Hf(MeCp)2Me(OMe) adsorbed on Si(100)-(2×1), with one H on each dimer atom (molecularly adsorbed at 0.42 per nm²) was studied in r2SCAN+rVV10, where its total Bader charge summed over the adsorbate atoms, net of nuclear charge equals -0.01 e and its ΔE_vac on adsorption equals -0.28 eV.

Within rev-vdW-DF2, CH₃CCHCCH on the Ni/Si-terminated (111) surface of NiSi is found to have a q_Bader(ads) of -2.53 e, an adsorption-induced work function change at a coverage of one adsorbate per 1.16 nm² of -0.61 eV and a highest-frequency harmonic mode of the adsorbate of 2989 cm-1.

hexamethyldisiloxane adsorbed on hydroxylated α-Al2O3(0001), with 15.3 bridging OH per nm² (molecularly adsorbed at 0.73 per nm²) was studied in r2SCAN+rVV10, where its total Bader charge summed over the adsorbate atoms, net of nuclear charge equals -0.01 e and its ΔE_vac on adsorption equals 0.01 eV.

atomic Cl adsorbed on a-Ta₂O₅ with 4.7 OH nm⁻² (adsorbate surface density 0.79 × 10¹⁸ m⁻²) was studied in r2SCAN+rVV10 (remark: one small patch, and a learned potential made the glass; the surface is metastable, as it has a lower form), where its total Bader charge summed over the adsorbate atoms, net of nuclear charge equals -0.68 e, its ΔE_vac on adsorption equals 0.61 eV and its absolute Hirshfeld spin moment of the adsorbate equals 0.00 μ_B.

Ti(CH3C(CH2)CH3)CpCl2 adsorbed on Al-terminated γ-TiAl(110) was studied in rev-vdW-DF2, where its q_Bader(ads) equals -0.91 e, its adsorption-induced work function change at a coverage of one adsorbate per 1.83 nm² equals -0.08 eV and its highest-frequency harmonic mode of the adsorbate equals 3176 cm-1.

OH on the Si-terminated PtSi(011) surface (axes b < a < c) was studied in rev-vdW-DF2, where its q_Bader(ads) equals -0.79 e, its adsorption-induced work function change at a coverage of one adsorbate per 1.58 nm² equals -0.08 eV and its highest-frequency harmonic mode of the adsorbate equals 3699 cm-1.

Within rev-vdW-DF2, Cu(hfac)2 adsorbed on Al-terminated θ-CuAl2(001) precovered with 2.7 C2H5 per nm² (1.83 nm² cell, hfac: hexafluoroacetylacetonate) (remark: the surface itself rearranges; it may split as it lands) is found to have a q_Bader(ads) of -4.87 e, a ΔWF on adsorption of 0.40 eV and a highest-frequency harmonic mode of the adsorbate of 3115 cm-1.

Within rev-vdW-DF2, BN(C(CH₃)(NCH₃))(CH₃) on Ru(101̄1) is found to have a q_Bader(ads) of -0.07 e, an adsorption-induced work function change at a coverage of one adsorbate per 0.93 nm² of -1.62 eV and a highest-frequency harmonic mode of the adsorbate of 3061 cm-1.

Within r2SCAN+rVV10, Cl adatom on the bare β-Si₃N₄(0001) surface (adsorbate surface density 0.67 × 10¹⁸ m⁻²) (remark: the surface is metastable, as it has a lower form) is found to have a total Bader charge summed over the adsorbate atoms, net of nuclear charge of -0.77 e, a ΔE_vac on adsorption of 0.15 eV and an absolute Hirshfeld spin moment of the adsorbate of 0.01 μ_B.

Within rev-vdW-DF2, COH on the N/Ti-terminated (100) surface of TiN is found to have a q_Bader(ads) of -0.21 e, an adsorption-induced work function change at a coverage of one adsorbate per 1.07 nm² of -0.03 eV and a highest-frequency harmonic mode of the adsorbate of 3676 cm-1.

Within rev-vdW-DF2, cyclo[CCCHCHCH] adsorbed on Al/Sc-terminated Al3Sc(111) precovered with 13.8 Al per nm² (1.16 nm² cell) (remark: the surface itself rearranges; an adsorbed state may be short-lived) is found to have a q_Bader(ads) of -2.29 e, a ΔWF on adsorption of -0.36 eV and a highest-frequency harmonic mode of the adsorbate of 3126 cm-1.

Within rev-vdW-DF2, CH₃OH adsorbed on Rh(111) with an Cl precoverage of 6.0 nm⁻² (A = 1.01 nm²) is found to have a q_Bader(ads) of 0.09 e, a ΔWF on adsorption of -0.48 eV and a highest-frequency harmonic mode of the adsorbate of 3471 cm-1.